Computed values

Q: What does DFT-r2SCAN give for the (100) surface of LaPdGa6 (space group P4/mmm) (ending in 4 Ga over LaPdGa2)?
A: The work function is 4.67 eV.

Q: What does DFT-r2SCAN give for a (1 0 0)-oriented surface of CuAl (space group #62) (top layer Al, then Cu)?
A: The work function is 4.35 eV.

Task: estimate the DFT-r2SCAN result for a (1 0 1)-oriented surface of CaGa4 (space group #139) (top layer Ga, then Ga and Ga).
Answer: work function 4.48 eV

Q: What does DFT-r2SCAN give for a (1 0 0)-oriented surface of SrMg4Ag2 (space group #136) (top layer a half layer of Sr, then Mg)?
A: The work function is 2.98 eV.